First-principles data

Co12Mg2P7 (space group No. 174) was studied in r²SCAN, where its magnetization equals 0.20 T and its spin polarisation at the Fermi level equals 26 %.